the surface reaction CHCCHCO_ads → CCCHCO_ads + H_ads on single-crystal Co(0001) was studied in harmonic transition-state theory on r²SCAN+rVV10//rev-vdW-DF2 (remark: the same calculation in rev-vdW-DF2 missed its lab check on barriers; its magnetic state may differ from rev-vdW-DF2's), where its log10(k1/s⁻¹), forward step, T = 200 °C equals 1.0, its log10(k1/s⁻¹), forward step, T = 300 °C equals 3.2, its log10(k1/s⁻¹), forward step, T = 400 °C equals 4.8, its log10(k_rev/s⁻¹) at 300 °C, per site at unit coverages equals 5.8 and its log10 of the reaction probability per incident gas molecule at 300 °C equals 0.0.